Computed values

hexagonal BaCaAs2 (P-6m2, No. 187) by PET-OMat-S+D3(BJ) (machine-learned potential) => formation energy from the elements -1.05 eV/atom